Computed values

Ba2Bi2SSr2 (space group I4/mmm) by SOGGA (remark: doubtful: the cell and its end members may not have kept one structure) -> energy of mixing ΔE_mix (reference states: Sr4Bi2S and Ba4Bi2S, both in space group I4/mmm) -74.02 meV per atom
BaBi2SSr3 (space group I4mm) by AM05 (remark: doubtful: the cell and its end members may not have kept one structure) -> energy of mixing ΔE_mix (reference states: Sr4Bi2S and Ba4Bi2S, both in space group I4/mmm) -40.73 meV per atom